Simulation summary

Compound; Space group; Theory; Average volume per atom [Å3/atom]
CuAuAl2Se4; I-4; PET-OMAD-S (machine-learned potential); 22.5
triclinic InGa5Sb4As2; P1; PET-OMat-S (machine-learned potential); 28.8
Sn2Si5; C2/m; DFT (r2SCAN); 23.9
BaAgI3; C2/m; DFT-PBEsol; 39.0